At the r2SCAN+rVV10 level, Cd3AsAt3 [#25] shows a ΔE_f of -0.38 eV/atom.
According to r²SCAN, YbHBr [#129] has a ΔE_f of -1.48 eV/atom.
At the r²SCAN level, Mn7Pd9 [#139] shows a ΔE_f of -0.52 eV/atom.
According to r2SCAN+U, Ba4ZnTiOs2O12 [#166] has a density of 7.83 g/cm3 and a decomposition energy ΔE_d (compound minus competing phases) of -2 meV atom⁻¹.
At the r2SCAN+U linear response, Monte Carlo level, Li4Ni3Fe4O11 [#12] (transition: Néel) shows a Néel point calculated by the linear-response method of 335 K.
According to r2SCAN+rVV10, NaPdF6 [#148] has a net spin moment of 0.12 μ_B/atom.
At the PBE level, Li5OBr3 [#123] shows a calculated band-gap energy of 4.47 eV.
At the PBEsol level, CoRhBe2 [Fm-3m] shows a maximum local magnetic moment of 0.50 μB, a spontaneous magnetization of 0.18 T, an absolute value of the spin polarization at E_F of 53 % and a min(E_non-FM) − E_FM of 12 meV per magnetic atom.